First-principles data

| Formula | Space group | System | expt. | Functional | Remark | Result |
|---|---|---|---|---|---|---|
| potassium rubidium magnesium phosphide (K$_3$RbMgP$_2$) | R3m, rhombohedral | on the lattice of K3RbCdP2 | - | r2SCAN | - | electron band mass 0.26 m0 |
| Pd$_7$In intermetallic | I4/mmm, tetragonal | at 7.5 GPa | - | SCAN | - | DOS near E$_F$ (about ±0.2 eV) 1.142 states/eV per atom |
| Y2PtZn | P4/mmm | on the lattice of Y2NiZn | - | SevenNet-l3i5 (machine-learned potential) | - | elastic modulus C$_{44}$ 30.11 GPa; VRH Poisson's ratio 0.385; longitudinal wave velocity of the polycrystalline aggregate 3.959 km/s; shear sound speed (polycrystalline) 1.711 km/s; Debye temperature (elastic) 208.0 K |
| MnCdAl2 | I4/mmm | - | - | r2SCAN | not the ground state; doubtful | orbital magnetic moment μ$_L$ of the most magnetic species 0.008 Bohr magnetons |
| CuK$_5$O$_2$Te | P4/mmm, tetragonal | - | - | MACE-MPA-0 (machine-learned potential) | - | arithmetic mean of the Voigt and Reuss shear moduli 8.84 GPa; Young's modulus (Voigt–Reuss–Hill average) 23.52 GPa; elastic modulus C$_{11}$ 39.72 GPa; elastic modulus C$_{12}$ 10.04 GPa; elastic modulus C$_{13}$ 15.49 GPa; elastic modulus C$_{33}$ 48.62 GPa |
| CeSi$_2$ (cerium disilicide) | I4$_1$/amd, tetragonal | - | - | PBEsol | - | volume 19 Å³ per atom |
| HfGeSeTe$_3$ | Cmc2$_1$, orthorhombic | - | - | r2SCAN+D3(BJ) | - | density 6.862 g/cm³; mean NN distance 2.642 angstrom; cell length a 3.929 angstrom; b lattice parameter 16.80 angstrom; unit-cell parameter c 10.46 angstrom; average of the 8 shortest interatomic distances from the Hf site 2.901 angstrom |
| FeLuNS | P4/mmm, tetragonal | - | - | PBEsol+SOC | not the ground state | DOS near E$_F$ (about ±0.2 eV) 0.951 states/eV per atom; largest local magnetic moment (spin contribution) 2.955 Bohr magnetons; largest single-atom μ$_{orb}$ (magnitude) 0.077 Bohr magnetons |
| UBC (uranium borocarbide) | Cmcm, orthorhombic | +2.4% biaxial strain in the (001) plane, other dimensions held | - | r2SCAN | - | DOS near E$_F$ (about ±0.2 eV) 1.260 states/eV per atom; E$_{strained}$ − E$_{unstrained}$ 23.46 meV per atom; mean in-plane normal stress in the tension-positive convention 12.29 GPa |
| GaIn$_5$P$_2$As$_4$ | P4mm, tetragonal | at 1.5 GPa | - | r2SCAN | - | DOS near E$_F$ (about ±0.4 eV) 0.447 states/eV per atom |
| intermetallic Ni2PdAgIn2 | #38 | - | - | HSE06 | - | theoretical band gap E$_g$ 0.0 eV |
| Ba2AlSnP (barium aluminum tin phosphide) | #11 | - | - | PBEsol | - | ΔH$_f$ -0.8 eV/atom |
| indium gold bismuth antimonide (In$_2$Au$_4$BiSb) | Amm2, orthorhombic | -1.6% uniaxial strain along [010] | - | PBEsol | doubtful | E$_{strained}$ − E$_{unstrained}$ 0.584 meV per atom |
| CuCdGaS3 | Cm | P1 order with 57% unlike pairs | - | HSE06 | - | density 4.501 g/cm³; mean NN distance 2.324 angstrom; cell length a 6.792 angstrom; b lattice parameter 11.67 angstrom; unit-cell parameter c 6.809 angstrom; ∠(a, c) of the conventional cell 110.8 degrees |
| La3FeGaS7 | P63 | spins alternating (0001) planes | - | PBEsol | - | DOS near E$_F$ (about ±0.4 eV) 0.307 states/eV per atom; largest local magnetic moment (spin contribution) 2.919 Bohr magnetons |
| zirconium zinc tin carbide (Zr$_4$ZnSnC$_2$) | P$\bar{6}$m2, hexagonal | - | - | PBEsol | - | volume 17 Å³ per atom |
| SnPb$_4$S$_3$Se$_2$ | I4/mmm, tetragonal | -1% uniaxial strain along [110] | - | HSE06 | - | cell length a 4.240 angstrom; unit-cell parameter c 30.14 angstrom; density 7.365 g/cm³; mean NN distance 2.958 angstrom; smallest first-neighbour distance of tin 2.975 angstrom; longest Sn bond length in the first coordination shell 3.015 angstrom |
| AuTl intermetallic | Pnma, orthorhombic | - | - | r2SCAN+SOC | - | volume 23 Å³ per atom |
| PbZnSbF | P4/nmm | - | - | PBEsol+SOC | - | DOS near E$_F$ (about ±0.2 eV) 0.253 states/eV per atom |
| TiW$_7$ intermetallic | P4/mmm, tetragonal | - | - | MS-PBEl | - | DOS near E$_F$ (about ±0.2 eV) 0.378 states/eV per atom |
| pyrite-type SiO2 | Pa-3 | - | SiO2 (amorphous, fused silica): band gap = 8.9 eV | DD-PBE0 | - | theoretical band gap E$_g$ 7.6 eV |
| Hf$_2$ZrCo$_3$ intermetallic | P4/mmm, tetragonal | - | - | r2SCAN | doubtful | bulk modulus B 145 GPa |
| potassium hafnium oxide (K$_2$Hf$_2$O$_5$) | C2/m, monoclinic | - | - | PBEsol | doubtful: two programs disagree under PBEsol | optical transition energy (median) 8.782 eV |
| Ag6BiPS6 | R3 | - | - | PBEsol | - | electron band mass 0.41 m0 |